Simulation summary

According to HSE06 hybrid DFT, a sheet of HfVSe2Te2 (+2% uniaxial strain along a shortest lattice vector) has a calculated energy band gap of 0.00 eV.